[PET-OMat-S (machine-learned potential)] tetragonal HfAgCu in P4/nmm: G_H = 21.42 GPa, modulus of elasticity (Hill average) = 60.83 GPa, c11 = 133.3 GPa, c12 = 132.3 GPa, c13 = 106.0 GPa, c33 = 183.5 GPa